## monoclinic Mn1 Si2 V1 (space group P2₁)
r2SCAN meta-GGA results
remark: doubtful: it includes the strain energy of another functional's geometry
formation energy from the elements: -0.34 eV atom⁻¹